## SiH₃CH₃ on Si-terminated C54-TiSi₂(111)
rev-vdW-DF2 results
remark: this method missed its lab check
adsorption energy (negative if bound): -0.43 eV
formation energy (against CH4(g), SiH4(g) and H2(g)): -0.19 eV

## adsorbed SiCl₄ on unpassivated Si(100) with a p(2×2) buckled-dimer reconstruction, molecular adsorption, coverage 0.85 nm⁻²
HSE06-D3//r2SCAN+rVV10 results
remark: the same calculation in r2SCAN+rVV10 missed its lab check; at best metastable, as a reacted form is lower in r2SCAN+rVV10
adsorption energy (negative if bound): -0.62 eV

## Sn(NMe2)4 adsorbed on bare anatase TiO2(101), molecular adsorption, coverage 0.52 nm⁻²
ωB97M-V//r2SCAN+rVV10 results
remark: not checked against measurements
adsorption energy (negative if bound): -2.54 eV

## OH adsorbed on aminated monoclinic HfO2(001), with 3.8 bridging NH2 and 3.8 bridging OH per nm², molecular adsorption, coverage 0.95 nm⁻²
HSE06-D3//r2SCAN+rVV10 results
remark: not checked against measurements; the surface is metastable, as it has a lower form
adsorption energy (negative if bound): -1.27 eV

## Ta(NtBu)(NEt2)3 adsorbed on bare α-Al2O3(0001), molecular adsorption, coverage 0.73 nm⁻²
ωB97M-V//r2SCAN+rVV10 results
remark: not checked against measurements; partly dissociated, with a bond stretched by over 18%
adsorption energy (negative if bound): -4.26 eV

## HfCl₄ adsorbed on GaN(0001) with NH₂ on 3/4 of the top Ga atoms and NH₃ on the remaining 1/4, molecular adsorption, coverage 0.95 nm⁻²
HSE06-D3//r2SCAN+rVV10 results
remark: not checked against measurements; the slab has an unscreened polarization field
adsorption energy (negative if bound): -1.95 eV

## MeOH adsorbed on hydroxylated bixbyite Y2O3(111), with 3.1 bridging OH per nm², coverage 0.52 per nm², intact
r2SCAN+rVV10 results
remark: not checked against measurements; a bond of the surface opens
adsorption energy (negative if bound): -1.14 eV

## HF adsorbed on β-Si3N4(0001) with 6.0 NH2 and 6.0 NH per nm², coverage 0.67 per nm², intact
rev-vdW-DF2//r2SCAN+rVV10 results
remark: not checked against measurements
adsorption energy (negative if bound): -0.73 eV

## SiCl₄/Ir(111) adsorption system
optB88-vdW//rev-vdW-DF2 results
remark: the same calculation in rev-vdW-DF2 missed its lab check
adsorption energy (negative if bound): -0.59 eV
formation energy (against HCl(g), SiH4(g) and H2(g)): -3.85 eV

## SiMe3(OMe) adsorbed on amorphous SiO2 with 4.1 OH per nm², molecular adsorption, coverage 0.69 nm⁻²
rev-vdW-DF2//r2SCAN+rVV10 results
remark: the same calculation in r2SCAN+rVV10 missed its lab check; one small patch, and a learned potential made the glass; the surface is metastable, as it has a lower form
adsorption energy (negative if bound): -0.98 eV

## RuCp2 adsorbed on bare Cu2O(111), coverage 0.81 per nm², intact
rev-vdW-DF2//r2SCAN+rVV10 results
remark: not checked against measurements
adsorption energy (negative if bound): -0.92 eV

## H₂O on Al-terminated Al₃Ti(110)
r2SCAN+rVV10//rev-vdW-DF2 results
remark: the same calculation in rev-vdW-DF2 missed its lab check
adsorption energy (negative if bound): -0.59 eV